First-principles data

- SrPd₂ZnGa (No. 119), neutral native Ga interstitial, 25-atom host supercell: r2SCAN largest shift of a host atom 2.590 Å
- ScSi₂TaO₈ (No. 82), neutral missing O atom (site 1 of 2), 48-atom host supercell: HSE06 largest shift of a host atom 0.183 Å